Q: What does PET-OMat-S (machine-learned potential) give for AgCd2GaSe4 (space group I-4)?
A: The C44 is 22.90 GPa, the Voigt-Reuss-Hill Poisson ratio ν_VRH is 0.342, the speed of sound (longitudinal, polycrystalline) is 3.584 km/s, the transverse sound velocity vt of the polycrystalline aggregate is 1.756 km/s and the θD from the mean sound velocity is 193.9 K.

Task: estimate the GGA-PBEsol result for ordered In0.875Al0.125P (space group No. 216).
Answer: K0 69 GPa

Task: estimate the HISS result for BaY2ZnSe5 (space group No. 140).
Answer: computed band gap Eg 1.74 eV

Q: What does PBEsol+SOC give for Pd2PtCu (space group No. 123) (lattice parameters set to Pd2PtAu values)?
A: The density of states N(E) averaged over approximately EF ± 0.2 eV is 1.403 states/eV per atom and the average Fermi velocity is 2.466 10⁵ m/s.

Task: estimate the optB88-vdW result for double perovskite strontium aluminum tantalate (+3% isotropic strain within the (110) plane).
Answer: strain energy Es 23.69 meV atom⁻¹ and mean biaxial stress (tension positive) 10.03 GPa

Q: What does GGA-PBEsol give for ZrMoSiGe (space group No. 25)?
A: The lowest zone-center optical phonon frequency (negative if imaginary) is 47.03 cm⁻¹.

Q: What does MACE-MPA-0 (machine-learned potential) give for AgAlGeSe2S2 (space group C2)?
A: The K0 is 33 GPa.

Q: What does r²SCAN give for magnesium tantalate (MgTa2O6) (space group No. 38) (remark: doubtful)?
A: The harmonic average of the effective mass of holes over crystal directions is 3.234 m_e.

Task: estimate the SevenNet-0 (machine-learned potential) result for Au5In (space group P-62m) (remark: doubtful: it relaxed to a cell whose proportions differ from the given one's by over 8%).
Answer: K0 115 GPa

Task: estimate the GGA-PBEsol result for Sc2HfN3 (space group No. 164).
Answer: V/N 11.2 Å³/atom

Task: estimate the N12 result for Ge3S4Te2 (space group No. 164) (lattice parameters set to Hf3S4Te2 values).
Answer: density of states N(E) averaged over approximately EF ± 0.2 eV 0.684 states/eV per atom

Task: estimate the HSE06+BSE result for ordered Sc0.5Al0.5N (space group No. 156) (-1% isotropic strain within the (11-20) plane).
Answer: Eb (lowest direct exciton) 0.333 eV, energy of the lowest optically active exciton 4.171 eV and refractive index n at 589 nm with electron-hole interaction 2.524